Computed values

Crystal & Symmetry & System & Functional & Barrier to splitting adsorbed H2 in r2SCAN [eV] & Barrier to splitting gaseous H2 in r2SCAN [eV] & Energy of H2's fragments side by side in r2SCAN [eV] & Transition-state energy for splitting H2 in r2SCAN [eV] & Adsorption energy of whole H2 in r2SCAN [eV] \\
\hline
Tc2P3(100) surface & C2/m, no. 12 & - & r²SCAN & 0.46 & 0.23 & -0.80 & 0.23 & -0.24 \\
EuThN2 & R-3m & (0001) surface & r²SCAN & 0.13 & 0.03 & -1.49 & -0.09 & -0.22 \\
ScTiN2(100) surface & Fd-3m, no. 227 & - & r²SCAN & 0.72 & 0.61 & 0.56 & 0.61 & -0.11 \\
ThAl2Si2(102) surface & P4/mmm, no. 123 & - & r²SCAN & 0.80 & 0.66 & 0.06 & 0.66 & -0.14 \\